Calculated properties

## Ta₄GaP (P4/mcc), aluminum atom occupying a gallium lattice site, substitution level 1/4
DFT (PBEsol) results
energy of substitution: 0.31 eV

## Zr₃Hf₂TiGeSi₂ (Amm2)
PET-MAD-S 1.6 (machine-learned potential) results
formation enthalpy: -0.76 eV/atom